Computed values

Calculations on neutral V_Pt (site 1 of 3) in Pd₃Pt₅ [#166] (32-atom cell, Pd-rich growth conditions) with SCAN (remark: doubtful: it includes the strain energy of another functional's geometry) yield a defect formation energy of 1.27 eV.
Calculations on a neutral P vacancy (site 3 of 6) in Nb4AsP3 [Pm] (32-atom cell, from the pure elements) with DFT-r2SCAN yield a defect formation energy of 4.35 eV.
Calculations on neutral V_Mo (next to 2 S, 2 Se and 2 Te) in Mo₃S₃Se₂Te [#1] (36-atom supercell, referenced to the pure elements) with rVV10 (remark: doubtful: it relaxed to a cell whose proportions differ from the given one's by over 8%) yield a defect formation energy of 4.48 eV.
Calculations on neutral Pb_S (site 1 of 3) in CdPb₄S₅ [#71] (30-atom supercell, referenced to the pure elements) with DFT (LDA) (remark: doubtful: it includes the strain energy of another functional's geometry) yield a defect formation energy of 3.06 eV.
Calculations on neutral Auᵢ in Zn₂AgAu₂Sr [#164] (36-atom supercell, referenced to the pure elements) with PET-OMat-S (machine-learned potential) yield a defect formation energy of 0.50 eV.
With DFT-r2SCAN, we obtain for a neutral Ni vacancy (11-fold site) in Sc2Ni3Sn2 [R3m] (28-atom cell, from the pure elements) a defect formation energy of 0.64 eV.
With r2SCAN+D3(BJ), we obtain for neutral Al_Ga (site 1 of 2) in Al₂Ga₃InP₆ [#21] (24-atom supercell, referenced to the pure elements) a defect formation energy of -0.44 eV.
Calculations on a neutral Sn-on-Se antisite (site 2 of 3) in TaSn4S7Se3 [P3m1] (45-atom cell, from the pure elements) with rev-vdW-DF2 (remark: doubtful: it includes the strain energy of another functional's geometry) yield a defect formation energy of 0.24 eV.